First-principles data

| Compound | Symmetry | System | Method | Remark | Result |
|---|---|---|---|---|---|
| CuAlSiSe4 | I-4 | at 600 K | r2SCAN | - | κ_L ∥ a (within one 100 nm grain) 1.6 W/(m·K); intragrain lattice thermal conductivity along b for a grain size of 100 nm 1.6 W/(m·K); intragrain lattice thermal conductivity along c for a grain size of 100 nm 2.1 W/(m·K) |
| C12H8MnN4S2 | C2/c | - | r²SCAN+rVV10 and HSE06 | - | static dielectric constant κ 4.9 |
| CsMo₂O₈Y | P2/c, monoclinic | - | r2SCAN | - | dimensionless Fröhlich coupling strength for electrons 7.17; valence-band Fröhlich constant 7.59; average longitudinal optical (LO) phonon energy 40 meV |
| B₄Mg₂Ru₅ | Pbam, orthorhombic | - | PBEsol | - | (1/ρ)(dρ/dT) at 300 K 0.40 % per K; electrical resistivity at 77 K 3.5 μΩ·cm; resistivity of a 8 nm nanowire along the most favorable of the three axes at 300 K 26 μΩ·cm; current-weighted electron mean free path at 300 K 6.5 nm; Drude relaxation time at 300 K 17 fs; electronic contribution to the thermal conductivity at 300 K (Wiedemann–Franz law) 25 W/(m·K) |
| La₂MgNbO₆ | P2₁/c, monoclinic | - | r²SCAN and HSE06 | - | high-frequency relative permittivity 4.66; ionic contribution to the dielectric constant 19.9; index of refraction (n) 2.16; birefringence 0.051; below-gap reflectance 0.135; electronic contribution to the polarizability 16.9 Å³ per formula unit |
| BiGaSe₃ | Ama2, orthorhombic | mobile holes (h⁺) | HSE06+SOC | - | thermopower S with 1e+18 carriers/cm³ at 900 K 736 μV K⁻¹; thermopower S with 1e+19 carriers/cm³ at 900 K 538 μV K⁻¹; thermopower S with 1e+20 carriers/cm³ at 900 K 341 μV K⁻¹; thermopower S with 1e+21 carriers/cm³ at 900 K 151 μV K⁻¹ |
| BClN₂Sr₂ | Pnma, orthorhombic | at 600 K | r2SCAN | - | median free path of the heat carriers 5.3 nm; median group velocity v_g of the heat carriers 2.0 km s⁻¹; median phonon lifetime (heat-carrying modes) 3.0 ps |
| CdHo₂S₄ spinel | - | - | r²SCAN+rVV10 | without LO-TO splitting | highest-frequency Γ mode without LO–TO splitting 347 cm-1 |